Calculated properties

compound	case	theory	theoretical thin-slab band gap including surface states before the reaction [eV]	theoretical E_gap (thin slab, incl. surface states, TS) [eV]	theoretical HOMO–LUMO gap of the thin slab after reaction (including surface states, any gaseous by-product removed) [eV]
SiO2(101) (α-cristobalite, 4.9 single silanols/nm²)	reaction O-H* + SiHCl3 → O-SiCl3* + H2 (first ligand exchange), cell area 1.63 nm²	r2SCAN+rVV10	6.71	6.01	6.66